Simulation summary

compound & space group & theory & result \\
\hline
As5 Ba8 Te1 & I-4, no. 82 & r2SCAN+rVV10 & shortest Ba–As distance 3.28 Å; shortest Ba–Te distance 3.43 Å \\
Ba1 O16 Ti8 & I-4, no. 82 & r2SCAN+U & shortest Ti–O distance 1.88 Å; shortest Ba–O distance 2.96 Å \\
Cl8 Pu2 Sn1 & C2/m, no. 12 & r2SCAN+rVV10 & shortest Pu–Cl distance 2.74 Å; shortest Sn–Cl distance 2.80 Å \\
Au1 Ga1 Sc1 & P-6m2, no. 187 & r²SCAN & shortest Au–Ga distance 2.56 Å; shortest Sc–Ga distance 2.90 Å; shortest Sc–Au distance 2.97 Å \\